PBE0@PBE gives Ba$_2$PbO$_4$ [Pbam, No. 55] a computed smallest direct gap of 3.549 eV. PBEsol predicts that Sc$_3$Al$_2$GaN$_6$ [Pmm2, No. 25] has a V/N of 10.0 Å³/atom.